First-principles data

tetragonal Mo1 Te8 Zr1 (space group P422), (100)-oriented surface, 19.4 Å film
functional: vdW-DF-C09
work function: 4.95 eV

orthorhombic ordered PdGe0.5Si0.5 (space group Pmn2_1), (010)-oriented surface, 11.6 Å film
functional: PBE
work function: 4.64 eV

trigonal Co2 Fe1 (space group P-3m1), (0001)-oriented surface, 12.3 Å film
functional: PBE
work function: 4.98 eV

alpha-Ta2C (space group P-3m1), (10-10) surface, 13.5 Å film
functional: PBEsol
work function: 3.71 eV

hexagonal Cu1 Ir1 (space group P-6m2), (11-20)-oriented surface, 8.0 Å film
functional: PBE
work function: 4.59 eV

hexagonal C3 Ta1 W2 (space group P-6m2), (11-20)-oriented surface, 8.8 Å film
functional: r2SCAN
work function: 4.53 eV

monoclinic S2 Se2 Sn1 V1 (space group Pm), free-standing 2D crystal, 2 layers
functional: LDA
remark: doubtful
work function: 5.75 eV

PdSn, (010) film, about 8 Å thick, with Pt for the outermost Pd
functional: LDA
work function: 4.71 eV

NaCl-type hafnium carbide, (001)-oriented surface, 4.6 Å film
functional: PBEsol
remark: doubtful
work function: 3.12 eV
expt.: HfC (Fm-3m): work function = 3.4 eV

ScInN2 (space group C2/m), (010) surface, 8.2 Å film
functional: PBE
work function: 4.21 eV

rhombohedral As1 Bi1 Lu1 Y1 (space group R3m), (11-20)-oriented surface, 6.3 Å film
functional: PBEsol
work function: 3.95 eV

tetragonal As1 Cu2 (space group P4/nmm), (100)-oriented surface, 3.8 Å film
functional: PBEsol
work function: 4.98 eV

BaPtGe (space group P213), (001) surface, 13.7 Å film
functional: SCAN
work function: 3.00 eV

cubic Ag1 Al3 (space group Pm-3m), (111)-oriented surface, 4.7 Å film
functional: PBE
work function: 4.26 eV

monoclinic ordered NiGe0.5Si0.5 (space group P2_1/m), (010)-oriented surface, 5.1 Å film
functional: PBEsol
work function: 4.62 eV

GaTa4Se8 (space group F-43m), (001) surface, 15.5 Å film
functional: PBE
work function: 4.60 eV

tetragonal Pt1 Rh1 (space group P4/mmm), (101)-oriented surface, 20.3 Å film
functional: PBE
work function: 5.41 eV

cubic Ag1 Li2 Sn1 (space group Fm-3m), (110)-oriented surface, 4.6 Å film
functional: PBE
work function: 3.40 eV

NiCuAl (space group F-43m), (110) surface, 7.9 Å film
functional: PBE
work function: 4.38 eV

rhombohedral bismuth (space group R-3m), (11-20)-oriented surface, 11.5 Å film
functional: PBEsol+D3(BJ)
remark: doubtful
work function: 4.31 eV
expt.: Bi (rhombohedral, R-3m): work function = 4.4 eV (photoelectric)

WVS4 (space group C2/m), sheet, 3 layers
functional: PBE+rVV10L
work function: 5.91 eV

orthorhombic Mn1 Nb1 P1 (space group Pnma), (010)-oriented surface, 5.4 Å film
functional: r2SCAN
remark: doubtful
work function: 4.32 eV

hexagonal WN2 (tungsten dinitride) (space group P-6m2), (11-20)-oriented surface, 4.3 Å film
functional: HSEsol
work function: 3.91 eV

cubic Fe (iron) (space group Fm-3m), (110)-oriented surface, 3.6 Å film
functional: PW91
remark: doubtful
work function: 4.11 eV
expt.: Fe (phase not stated): work function = 4.5 eV (single crystal, (110) face, stepped surface)